Calculated properties

elementary step RuO4* → RuO3* + O* on Si-covered Ru(0001) with 11.8 preadsorbed Si atoms per nm², periodic surface cell of 1.02 square nanometres | rev-vdW-DF2 (remark: this method missed its lab check on clean surfaces' barriers; the layer has a lower arrangement that the search missed; the barrier may be too high, as the path starts above the reactants' lowest state; the saddle has no imaginary mode on a rigid slab; the surface itself rearranges; the layer rearranges into a lower form than its reference) | TS energy vs. gas-phase reactant: -8.25 eV
Si in Fd-3m, substitutional Ge solute on the Si site at a coherent (111) twin boundary, q = 0 | r²SCAN (VASP) | relaxation volume far from the fault: 2.1 Å^3
Y-doped layered hexagonal Al0.67Sc0.33N (8.33% of cation sites, layers held flat), epitaxially strained to the (0001) plane of the wurtzite phase at +3% biaxial strain, single Al28Sc16Y4N48 SQS | r²SCAN+rVV10 | effective coordination number of aluminum: 4.1 | average bond length of Al: 1.948 angstrom | effective coordination number of scandium: 4.6 | average bond length of Sc: 2.102 angstrom | effective coordination number of yttrium: 4.8 | average bond length of Y: 2.213 angstrom
CaF2 in Fm-3m, fluorite-type structure, in shear on (001) along [110], other stresses relaxed | RPBE | true shear stress at a shear strain of 1.4%: 0.32 GPa | true shear stress at a shear strain of 3.5%: 0.79 GPa | true shear stress at a shear strain of 7%: 1.53 GPa | true shear stress at a shear strain of 10.5%: 2.17 GPa | true shear stress at a shear strain of 14%: 2.65 GPa | true shear stress at a shear strain of 17.5%: 2.93 GPa